DFT results

AgRu (space group P4/mmm) by DFT-LDA (remark: doubtful) → largest spin moment on one atom 0.000 μB
Ni₃Pt₂Mo₃Mn₂ (space group P4/mmm) by GGA-PBEsol (remark: doubtful: a reported test of magnetic order or of stability may not show what is said of it) → largest spin moment on one atom 3.314 μB
MnBO₃ (space group R3̄c) by GGA-PBEsol → largest spin moment on one atom 3.732 μB
MnAuSe4 (space group P2/m), spins parallel by HSE12s → largest spin moment on one atom 4.074 μB
VBr3 (space group C2/m), spins ferromagnetic by HSE06+D3(BJ) → largest spin moment on one atom 1.908 μB
VS₃ (space group P1̄) by HSE12s → largest spin moment on one atom 1.387 μB
WMnMg₂O₆ (space group P2₁/c), opposite spins on successive (001) layers by GGA-PBEsol → largest spin moment on one atom 4.193 μB, energy relative to the ferromagnetic start -21.63 meV per Mn atom
Co₄P₆N₁₂S (space group I4̄3m) by r²SCAN (remark: not the ground state) → largest spin moment on one atom 2.589 μB